Computed values

compound  system  theory  remark  O K-edge absorption threshold (taken at a cross-section of 0.25 Mb) [eV]  centre of gravity of the oxygen K-edge X-ray absorption spectrum over 528–548 eV [eV]  photon energy of the 1st of 2 absorption maxima at the oxygen K edge [eV]  O K-edge XAS peak position (peak 2 of 2) [eV]
amorphous oxide of In and Ga in the atomic ratio 1:1  O atom (neighbours Ga at 1.86 Å (which has 5 O), In at 2.09 Å (5 O), In at 2.19 Å (6 O)), undefected host, quenched structure no. 5, broadening width 1 eV, energies corrected to reproduce the experimental peak in ZnO  r²SCAN with half a core hole  such values missed their lab check; a learned potential made the glass  531.43  538.80  535.5  538.3